First-principles data

4H-SiC (P63mc), Cl on C's site next to interstitial F, 4H polytype, charge -1, spin 1/2, on the hexagonal site of C, about C1 symmetry, nucleus: C with 4 Si at 1.87 to 1.89 Å, 4.39 Å from the atom with the most spin by PBEsol on HSE06 geometries → isotropic ¹³C hyperfine coupling constant 17.7 MHz, ¹³C anisotropic hyperfine parameter b (A∥ = a + 2b) 1.36 MHz, site spin magnetisation (Voronoi-cell integration) 0.014 electrons
indium zinc oxide (amorphous, 1 In per 5 Zn), O atom (bonded to 2 In and 2 Zn at 1.98 to 2.40 Å), melt-quench model no. 6, without defects by r²SCAN with semicore states (remark: such values missed their lab check; a learned potential made the glass) → ¹⁷O C_Q 2.81 MHz
one oxygen atom introduced into the amorphous NbN structure, in one cell, at the highest saddle of the easiest endless path, with nearby atoms Nb 2.09, Nb 2.13, Nb 2.21, Nb 2.29, Nb 2.36 Å away, without zero-point energy by RPBE on rescaled r²SCAN geometries (remark: not checked against measurements; a cell of the glass isn't fully settled; the settled glass's own saddles weren't calculated, which makes the barrier unsure; for H in metallic glasses such barriers are mostly above the measured ones; a learned potential made the glass) → activation energy of permeability (per atom, from triplet-state O2 gas) -0.89 eV, activation barrier for diffusion 2.50 eV
hexagonal La2O3(0001) hydroxylated to 10.0 OH groups/nm², surface O atom (bonded to 3 La, and to Si of the adsorbate; 0.1 Å below the adsorbate-free surface's top heavy atom) beside reacted SiMe3Cl (split into C3H9Si (on O) and Cl (on La)), adsorbate coverage of 0.83 per nm² by r²SCAN+rVV10 (remark: one of several forms of this termination; the surface is metastable, as it has a lower form; other products may be lower) → distance from O to its nearest bonded La neighbour 2.51 Å, longest O-La bond distance 2.83 Å, O–Si bond length to the adsorbate 1.63 Å
TiO2 in the rutile structure with Ti partially replaced by La and V (1 and 1, respectively, in 16 formula units), most stable of the configurations tested, unstressed P1 structure, axes as in ideal rutile with a ≤ b by r²SCAN+rVV10 (remark: not checked against measurements; the rutile cell is partly reconstructed; the rutile cell can't hold a distortion that may lower it; the cell is polar, so this may be a frozen ferroelectric's response; undoped rutile TiO2 comes out much too soft; includes local shifts around the defects) → point-charge polarization with formal ionic charges 6.2 μC/cm²
MoC (P-6m2), migration of the tin interstitial by optB86b-vdW on r²SCAN geometries (remark: not checked against measurements) → in-plane migration barrier, (001) plane 3.09 eV, upper limit on the migration energy for diffusion in all three dimensions 4.44 eV, highest saddle-point energy along the Sn diffusion path relative to bulk Sn 14.38 eV
otherwise adsorbate-free AlAs(110) surface, reaction In(CH3)2* → InCH3* + CH3* (decomposition of an adsorbed fragment; the group's CH3 moves to a surface Al atom that is three or more bonds from its site, and its In atom bonds to a surface As atom that is two bonds from its site) at two bonded surface atoms (Al-CH3 and As-In(CH3)2), 1.36 nm² surface cell by rev-vdW-DF2//r²SCAN+rVV10 (remark: r2SCAN+rVV10 missed its lab check on barriers) → activation energy 0.18 eV, energy barrier of the reverse step 0.16 eV
reaction Ir(C2H4)2(Cp)* → Ir(cyclo[CCHCHCHCH])(C2H4)2* + H* on Ir(111) precovered with 1.2 (Cp) per nm², surface cell area 1.61 nm² by RPBE//rev-vdW-DF2 (remark: any barrier to entering the layer is left out) → transition-state energy relative to the gas-phase reactant 1.02 eV
rutile GeO2, vacancy-assisted diffusion of substitutional hafnium on germanium sites, path: the lowest for long-range travel along one line, charge -4 by r2SCAN (remark: a rival form or path lies close; not checked against measurements) → migration volume ΔV_m = ∂E_m/∂P 1.4 Å^3, strain derivative of the migration barrier for biaxial strain in the (001) plane (tensile positive) 89 meV/%, minimum strain derivative of the migration barrier over orientations, uniaxial stress along [100] (tensile strain positive) -27 meV/%, (∂E_m/∂ε)_max over orientations, uniaxial stress along [100], tension positive 74 meV/%
pre-reactive complex for gas-phase ligand exchange between HfHF3 and AlH3 to form HfH2F2 and AlH2F, spin singlet by ωB97X-D3(BJ) → distance between the Hf and F atoms whose bond is broken in the reaction 1.91 Å, Mayer bond order of the Hf–F bond broken in the reaction 1.01, distance between the Al and H atoms whose bond is broken in the reaction 1.66 Å, Mayer bond order of the Al–H bond broken in the reaction 0.63, Hf-H bond distance (bond that forms during the reaction) 2.15 Å, Mayer bond order of the Hf–H bond formed in the reaction 0.31
clean Si(001)-2x1, Sb top layer, reaction N (adatom) + Sb (top layer) → N (top layer) + Sb (adatom) (incorporation of an adatom), 2.36 nm² surface cell by rev-vdW-DF2//r²SCAN+rVV10 (remark: not checked against measurements; includes a rearrangement of the surface) → incorporation energy (negative if favourable) -2.20 eV
isolated B adatom on Cu(110) by transition-state theory on PBEsol with r²SCAN+rVV10's prefactor (remark: the same calculation in r2SCAN+rVV10 missed its lab check on barriers; the adatom is metastable, as it's lower once it enters or rearranges the surface) → k_hop,2 per path, second-easiest direction (T = 25 °C) 1.4e-14 s⁻¹, k_hop,2 per path, second-easiest direction (T = 100 °C) 3.4e-09 s⁻¹, k_hop,2 per path, second-easiest direction (T = 250 °C) 0.0048 s⁻¹, k_hop,2 per path, second-easiest direction (T = 400 °C) 12 s⁻¹
rutile SnO2 (P4_2/mnm), arsenic substitutional on oxygen (As_O), As shifted off its lattice site (interstitial-like, adjacent vacancy), net defect charge +5, no phonon scattering by carriers, direction-averaged by r²SCAN + T-matrix and Boltzmann transport (remark: this method missed its lab check on dopants that give free carriers; the defect's scattering is probably a little low; its structure depends on the supercell's size) → k_L (300 K, defect conc. 1e17 cm⁻³) 47.0 W m⁻¹ K⁻¹, phononic thermal conductivity at room temperature with 1 × 10¹⁸ defects per cubic centimeter 46.0 W m⁻¹ K⁻¹, κ_L at room temperature with 1 × 10¹⁹ defects/cm³ 38.8 W m⁻¹ K⁻¹, lattice thermal conductivity at room temperature for a defect concentration of 1 × 10²⁰ cm⁻³ 19.8 W m⁻¹ K⁻¹, lattice thermal conductivity κ_L (300 K, 1e21 defects/cm³) 6.89 W m⁻¹ K⁻¹
H interstitial in amorphous In-Sn-O (In:Sn = 5:1), q = -1, H attached to an O that binds In at 2.13 Å, In at 2.30 Å and Sn at 2.42 Å, with the second-nearest O 2.35 Å from H by r2SCAN (remark: a learned potential made the glass; this method's wavenumbers just missed their lab check) → harmonic O–H stretch wavenumber 3657 cm-1, d_O-H 0.970 Å, H Bader charge 0.57 e
InN (space group P63mc) doped with 2.0×10²¹ cm⁻³ C (6.25% of the In sublattice), periodic neutral dopants, r2SCAN lattice of the undoped material, dopant site symmetry m, SOC not included by LAK on r²SCAN geometries (remark: the same calculation in HSE06 missed its lab check; the host is distorted throughout the cell; the mass is rough, as the band is strongly mixed) → conduction-electron optical mass m_opt 0.651 m_0, unscreened plasma frequency 2.06 eV
initially unpassivated ruthenium (10-10) surface with bromine adsorbed to an areal density of 13.1 atoms/nm², removal of one surface atom as RuBr3(g), 0.92 nm² surface cell by RPBE//r²SCAN+rVV10 (remark: not checked against measurements; a rebuilt layer, which a real surface needn't reach; an upper bound; its electronic state is in doubt; r2SCAN+rVV10's magnetism here may be an artefact) → E_removal (easiest site found, any ligands from the surface) 1.37 eV
monoclinic (P21/c) Hf0.5Zr0.5O2 with Gd on 12.5% of the cation sites, Si on 6.25% of the cation sites and compensating vacancies on 3.12% of the O sites, stress-free, one quasi-random Hf13Zr13Gd4Si2O62 cell by LDA → ε_r^S (static, mean) 17.6, ε_min^S (static, smallest principal value) 15.2, intermediate principal static dielectric constant at constant strain 18.3, highest principal component of the static clamped-strain permittivity 19.3
amorphous In-Zn oxide (In:Zn = 2:1), O atom (bonded to 2 In and 2 Zn at 2.01 to 2.42 Å), defect-free, quenched sample 7 by r²SCAN with semicore states (remark: such values missed their lab check; a learned potential made the glass) → ¹⁷O C_Q -4.44 MHz
elementary step Al(N(CH3)2)I* → Al(N(CH3)2)* + I* on Al-terminated D0_23 ZrAl3(110) by harmonic transition-state theory on RPBE//rev-vdW-DF2 → log10(k_f/s⁻¹) at 200 °C 8.2, log10(k_f/s⁻¹) at 300 °C 9.0, log10(k_f/s⁻¹) at 400 °C 9.5, log10(k_rev/s⁻¹) at 300 °C, per site at unit coverages 11.3
hydrogen interstitial (H_i) in a-In-Ga-Zn-O with In:Ga:Zn = 5:1:6, structure 6, 162 atoms per cell, E_F = E_C, μ = ½E(H2) by r2SCAN (remark: a learned potential made the glass; the activation energy is too high, to judge by measurements) → formation energy of the most stable site plus percolation barrier for migration, charge +1 -0.19 eV
amorphous In-Ga-Zn-O (In:Ga:Zn = 2:1:2), O atom (bonded to 3 In and 1 Zn; 3.40 Å from the defect) at an O vacancy (charge +2; the missing O was bonded to 3 In; nearest metals In at 2.3 Å, In at 2.4 Å, In at 2.5 Å, Zn at 3.2 Å and In at 3.4 Å) by LAK on r²SCAN geometries (remark: such values missed their lab check; a learned potential made the glass; includes a lasting rearrangement of the glass) → ¹⁷O C_Q -2.90 MHz
gallium zinc oxide (amorphous, 1 Ga per 5 Zn), O atom (bonded to 4 Zn; 3.77 Å from the defect) at an O vacancy (charge 0; the missing O was bonded to 2 Ga and 1 Zn; nearest metals Ga at 1.6 Å, Ga at 1.8 Å, Zn at 2.5 Å, Zn at 3.0 Å and Zn at 3.4 Å) by HSE06 on r²SCAN geometries (remark: such values missed their lab check; a learned potential made the glass; the sign means little, as η is near 1) → ¹⁷O C_Q 2.76 MHz
amorphous In-Ga-Zn-O (In:Ga:Zn = 1:1:2), O atom (bonded to 4 In; 3.26 Å from the defect) at interstitial H (charge +1; as a hydroxyl; nearest metals In at 2.7 Å, In at 2.8 Å, Zn at 2.9 Å, Zn at 2.9 Å and Ga at 3.1 Å) by r2SCAN (remark: such values missed their lab check; a learned potential made the glass) → ¹⁷O C_Q -3.59 MHz, asymmetry parameter of the nuclear quadrupole interaction 0.16
HF2⁻-mediated Si–O bond scission in aqueous SiF3-OAl(OH)2(H2O) (a molecular model of aluminum silicate), with 3 extra explicit water molecules and 1 M etchant, via an associative route other than the lowest route identified by ωB97M-V/SMD//B3LYP-D4 (remark: this method missed its lab check; the metal has fewer neighbors than in many solids, so may react far more easily than its film; the metal may hold too few waters; forms with a further bridge, which can be much lower, were left out) → ΔG‡ at 25 °C (maximum rise in G from the reactants or any prior minimum) 56.6 kJ/mol
TaAl3 (I4/mmm), D0₂₂ lattice compressed along [001] under uniaxial stress, transverse and shear stresses relaxed by r2SCAN → compressive Cauchy stress at a compressive strain of 0.8% 2.29 GPa, compressive Cauchy stress at a compressive strain of 2% 5.85 GPa, compressive Cauchy stress at a compressive strain of 4% 12.0 GPa, compressive Cauchy stress at a compressive strain of 6% 18.3 GPa, compressive Cauchy stress at a compressive strain of 8% 24.5 GPa, compressive Cauchy stress at a compressive strain of 10% 30.2 GPa
InGaAs2, As knock-on, CuAu-type ordered zinc blende, 2 Ga + 2 In nearest neighbours, 144-atom supercell, 0 K, PKA ≈3° from [1-1-1] and 66° from the nearest bond, impact parameter 2.3 Å to the As atom 3.7 Å ahead along the path, single trajectory at E_PKA = 10.9 eV by HSE06 on r²SCAN geometries (remark: not checked against measurements) → stored energy of the relaxed damage 6.22 eV
bixbyite In2O3 (Ia-3), Hf on In's site next to Mg on In's site, charge +1, spin 1/2, on the In site with 6 O at a mean 2.18 Å and the In site with 6 O at a mean 2.19 Å, about C1 symmetry by PBEsol on HSE06 geometries → total net spin on hafnium atoms 0.00 electrons, total net spin on indium atoms -0.01 electrons, total net spin on magnesium atoms 0.00 electrons, total net spin on oxygen atoms 1.02 electrons
Rh(CH2CHCH2)(CO)2 adsorbed on Rh(211) precovered with 1.9 CH2CHCH2 per nm², 1.07 nm² cell by rev-vdW-DF2 (remark: this method missed its lab check on clean surfaces; the layer rearranges into a higher form than its reference, and a lower one may exist) → energy of adsorption (negative = exothermic) -3.55 eV, coverage-induced change in adsorption energy from the clean surface (positive if weaker) 0.74 eV
aqueous conversion of [Ni(C5H7O2)2(H2O)2] (octahedral, triplet, ligand bound by 4 carbonyl O) to [Ni(C5H7O2)2(H2O)] (square pyramidal, triplet, ligand bound by 4 carbonyl O), balanced by liquid water; ligand, in any protonation state: acetylacetonate by r²SCAN-D4/SMD//B3LYP-D4 with no outer waters (remark: not checked against measurements) → ΔG°(25 °C) 17.0 kJ/mol
a-Si2N2O with coverages of 1.7 nm⁻² for NH2, 3.4 nm⁻² for OH and 3.4 nm⁻² for NH, etch step (*N)(*O)2Si(OH) + H2O(g) → (*N)(*O)Si(OH)2 + *OH (H2O breaking the Si-O back bond), reacting Si initially has nearest neighbors O at 1.62, 1.63 and 1.63 Å and N at 1.71 Å and loses its bond to the one at 1.63 Å, 1.18 nm² cell by r²SCAN+rVV10 (remark: one patch of a glass that a learned potential made; one site of one small amorphous model; the surface is metastable, as it has a lower form) → E_HOMO − E_vac of the slab before reaction -5.75 eV, pre-reaction lowest unoccupied energy level of the slab with respect to vacuum -1.30 eV
reaction Si2Cl6* → 2 SiCl3* on Si-terminated CoSi2(111) precovered with 1.3 iPr-amd per nm², 1.49 nm² cell, iPr-amd: N,N'-diisopropylacetamidinate by r²SCAN+rVV10//rev-vdW-DF2 (remark: the same calculation in rev-vdW-DF2 missed its lab check on clean surfaces' barriers; only an estimate, as no saddle converged; the clean surface's cell may differ in width; the clean surface's value is doubtful; it binds differently on the clean surface) → change in apparent activation energy relative to the clean surface, both measured from the gas phase 0.37 eV
reaction Co(EtCp)2* + O* → Co(EtCp)* + cyclo[C(CH2CH3)(O)CHCHCHCH]* on Co(0001) by r²SCAN+rVV10//rev-vdW-DF2 (remark: this method puts whole depositions too far uphill) → ΔE_rxn (species adsorbed separately) -0.78 eV